formula  functional  remark  reaction energy with each species adsorbed separately [eV]
the reaction Mo(CH3)Cp2Cl* + H* → MoCp2Cl* + CH4* on Mo(110)  r2SCAN+rVV10//rev-vdW-DF2  this method puts whole depositions too far uphill  0.57
cyclo[C(CHCH)CHCHCHCH]_ad + O_ad → cyclo[C(CHC)CHCHCHCH]_ad + OH_ad on the (10-11) surface of Ru  r2SCAN+rVV10//rev-vdW-DF2  not checked against measurements  0.13